Calculated properties

- hexagonal GaN, sulfur–vacancy complex (S$_{\mathrm{N}}$–Vac$_{\mathrm{Ga}}$), charge +1, spin 3/2, about C3v symmetry, nucleus: Ga with 3 N at 1.92 to 1.93 Å and 1 S at 2.29 Å, 3.32 Å from the atom with the most spin, mean of 3 alike: HSE06 (remark: the ground state is unsure; the isotropic part lacks core polarization) smallest-magnitude principal value of the ⁶⁹Ga hyperfine tensor -0.64 MHz, middle principal value of A(⁶⁹Ga) by magnitude -1.05 MHz, gallium-69 hyperfine parameter along the principal axis of strongest coupling 2.02 MHz
- monoclinic gallia, Tc substitutional on Ga, charge +1, spin 3/2, on the Ga site with 6 O at a mean 2.00 Å, about Cs symmetry, nucleus: Ga with 4 O at 1.82 to 1.86 Å, 3.38 Å from the atom with the most spin, mean of 2 alike, the lower in isotropic coupling's size of 2 such: HSE06 (remark: the isotropic part lacks core polarization) smallest-magnitude principal value of the ⁶⁹Ga hyperfine tensor 8.99 MHz, middle principal value of A(⁶⁹Ga) by magnitude 9.19 MHz, gallium-69 hyperfine parameter along the principal axis of strongest coupling 12.3 MHz